First-principles data

MnCr3(PO4)4 (Pm) / r2SCAN+U / atomic volume: 10.9 Å3/atom
Rb$_2$LiInAs$_2$ (rubidium lithium indium arsenide) (No. 72) / r2SCAN+rVV10 / nearest-neighbour In–As distance: 2.71 Å / nearest-neighbour Li–As distance: 2.79 Å / nearest-neighbour Rb–As distance: 3.48 Å
CaNiPdO$_4$ (calcium nickel palladium oxide) (No. 74) / r2SCAN+U / ⟨V$_{Bader}$⟩(Ca): 13.3 Å³ / ⟨V$_{Bader}$⟩(Ni): 9.5 Å³ / ⟨V$_{Bader}$⟩(Pd): 11.3 Å³ / ⟨V$_{Bader}$⟩(O): 12.9 Å³
Al3 B1 Mg1 O9 Si1 (No. 62) / r²SCAN / bulk modulus B: 154 GPa
protactinium diphosphide (No. 129) / r²SCAN / interband ε$_2$ at 3 eV: 16 / interband ε$_2$ at 5 eV: 9.2
Ba$_8$Au$_2$P (barium gold phosphide) (No. 12) / r²SCAN / Bader partial charge averaged over Ba sites: 0.74 e / Bader partial charge averaged over Au sites: -1.96 e / Bader partial charge averaged over P sites: -2.00 e
Ag2 Rb2 S2 Se2 Zr1 (No. 5) / r2SCAN+rVV10 / EFG V$_{zz}$ (Rb): 1.59 ×10²¹ V/m² / EFG asymmetry (Rb): 0.82 / absolute value of the nuclear quadrupole coupling constant of rubidium: 5.14 MHz / maximum rubidium nuclear quadrupole resonance (NQR) frequency: 2.85 MHz / EFG V$_{zz}$ (Zr): 1.30 ×10²¹ V/m² / EFG asymmetry (Zr): 0.71
Al2 As2 K1 Na1 O9 (No. 62) / r²SCAN / nearest-neighbour As–O distance: 1.64 Å / nearest-neighbour Al–O distance: 1.82 Å / nearest-neighbour Na–O distance: 2.24 Å / nearest-neighbour K–O distance: 2.61 Å
Zr2Te (Pnma) / HSE / calculated band-gap energy: 0.00 eV
As5 Se1 Y6 (No. 12) / r²SCAN / interband ε$_2$ at 3 eV: 9.2 / interband ε$_2$ at 5 eV: 9.1
Ba3SiBr2 (Immm) / r2SCAN+rVV10 / E$_f$: -1.52 eV/atom
YScNi$_2$Sb$_2$ (yttrium scandium nickel antimonide) (No. 6) / r²SCAN / ⟨V$_{Bader}$⟩(Y): 15.1 Å³ / ⟨V$_{Bader}$⟩(Sc): 11.5 Å³ / ⟨V$_{Bader}$⟩(Ni): 16.9 Å³ / ⟨V$_{Bader}$⟩(Sb): 29.6 Å³
SrMg$_2$Au$_4$Al intermetallic (No. 166) / r²SCAN / ⟨V$_{Bader}$⟩(Sr): 20.1 Å³ / ⟨V$_{Bader}$⟩(Mg): 6.3 Å³ / ⟨V$_{Bader}$⟩(Au): 31.3 Å³ / ⟨V$_{Bader}$⟩(Al): 7.5 Å³
Pt3Au2In8 (Cmmm) / r²SCAN / bandwidth of hyperbolic dispersion: 0.00 eV / ⟨ε$_2$^inter⟩ (800–2500 nm): 43
Eu2Tl3In (P3m1) / r²SCAN / ⟨V$_{Bader}$⟩(Eu): 23.1 Å³ / ⟨V$_{Bader}$⟩(Tl): 33.4 Å³ / ⟨V$_{Bader}$⟩(In): 30.9 Å³
La$_4$SnBi$_2$Te (lanthanum tin bismuth telluride) (No. 119) / r2SCAN+rVV10 / bulk modulus B: 54 GPa
CsZn4(BO3)(PO4)2 (P21/m) / r²SCAN / Bader partial charge averaged over Cs sites: 0.91 e / Bader partial charge averaged over Zn sites: 1.39 e / Bader partial charge averaged over B sites: 2.42 e / Bader partial charge averaged over P sites: 3.88 e / Bader partial charge averaged over O sites: -1.51 e
Hg3 S1 Se1 (No. 11) / r2SCAN+rVV10 / EFG V$_{zz}$ (Se): 8.64 ×10²¹ V/m² / EFG asymmetry (Se): 0.70 / EFG V$_{zz}$ (S): -5.38 ×10²¹ V/m² / EFG asymmetry (S): 0.52 / absolute value of the nuclear quadrupole coupling constant of sulfur: 9.02 MHz / maximum sulfur nuclear quadrupole resonance (NQR) frequency: 4.71 MHz
LaAu$_2$Sb (lanthanum gold antimonide) (No. 59) / r²SCAN / La 5d orbital occupancy per atom: 2.2 / occupied La 5d band centre relative to E$_F$: -2.87 eV / La 4f orbital occupancy per atom: 0.2 / occupied La 4f band centre relative to E$_F$: -2.27 eV / Au 5d orbital occupancy per atom: 9.6 / occupied Au 5d band centre relative to E$_F$: -4.78 eV
AgAu$_4$Zn$_3$ intermetallic (No. 139) / r²SCAN / unscreened Drude ħω_p: 7.96 eV / minimum principal-axis bare plasma energy ħω_p,min: 6.86 eV / plasmonic figure of merit −ε′/ε″ at 633 nm: 1.8 / solar absorptance of an opaque sample: 17 % / fraction of daylight transmitted by a 10-nm-thick film: 34 % / bandwidth of hyperbolic dispersion: 0.00 eV
Sr4SnSe5 (I4) / r2SCAN+rVV10 / effective hole mass parallel to the ab plane: 8.3 m0 / c-axis hole mass m$_h$,c: 0.20 m0
MnPdS$_4$ (manganese palladium sulfide) (No. 74) / r²SCAN / electron effective mass: 0.50 m0
YMnCuSi$_2$ (yttrium manganese copper silicide) (No. 119) / r²SCAN / site-averaged Mn spin moment (incl. induced contributions): 3.53 μB
Ag2 Cl2 F1 (No. 9) / r²SCAN / magnetization: 0.076 T / spin polarisation at the Fermi level: -29 %
ordered Ta$_{0.5}$Nb$_{2.5}$Mo$_2$ (No. 123) / r²SCAN / Bader partial charge averaged over Ta sites: -0.07 e / Bader partial charge averaged over Nb sites: 0.48 e / Bader partial charge averaged over Mo sites: -0.58 e
Sc5Ni4In (P4/mmm) / r²SCAN / unscreened Drude ħω_p: 5.07 eV / minimum principal-axis bare plasma energy ħω_p,min: 3.45 eV / lowest volume plasmon energy E$_p$: 13.20 eV / solar absorptance of an opaque sample: 43 % / fraction of daylight transmitted by a 10-nm-thick film: 41 % / bandwidth of hyperbolic dispersion: 0.00 eV
Mn$_2$Ni$_9$Zn intermetallic (No. 123) / r²SCAN / EFG V$_{zz}$ (Mn): -0.13 ×10²¹ V/m² / EFG asymmetry (Mn): 0.00 / absolute value of the nuclear quadrupole coupling constant of manganese: 1.01 MHz / maximum manganese nuclear quadrupole resonance (NQR) frequency: 0.302 MHz / EFG V$_{zz}$ (Zn): 0.25 ×10²¹ V/m² / EFG asymmetry (Zn): 0.00
Y$_2$ZrPd$_3$Al$_3$ intermetallic (No. 38) / r²SCAN / Bader partial charge averaged over Y sites: 1.66 e / Bader partial charge averaged over Zr sites: 1.58 e / Bader partial charge averaged over Pd sites: -2.39 e / Bader partial charge averaged over Al sites: 0.76 e
Rb4La3PuSe8 (R-3m) / r2SCAN+rVV10 / ⟨V$_{Bader}$⟩(Rb): 29.0 Å³ / ⟨V$_{Bader}$⟩(La): 22.4 Å³ / ⟨V$_{Bader}$⟩(Pu): 22.4 Å³ / ⟨V$_{Bader}$⟩(Se): 40.6 Å³
Cl6 Cs1 Cu1 I1 (No. 1) / r2SCAN+rVV10 shifted to the HSE06 gap / photon energy at which the direct absorption coefficient reaches 1 μm⁻¹: 2.78 eV / calculated excess of the optical onset over the energy gap: 0.18 eV / photon energy at which the direct absorption coefficient reaches 10 μm⁻¹: 3.80 eV / linear absorption coefficient (direct transitions, 589 nm): 0.00 per μm / ideal PCE at 0.5 μm absorber thickness (direct transitions only): 6.6 %
pentlandite-type Co$_8$RhS$_8$ / r²SCAN / absorption cross section per unit volume of a small sphere in water from 400 to 700 nm: 15 μm²/μm³ / absorption cross section per unit volume of a small sphere in water from 700 to 1350 nm: 4.5 μm²/μm³
Br4 F2 Os1 Rb2 (No. 12) / r2SCAN+rVV10 / atomic volume: 27.8 Å3/atom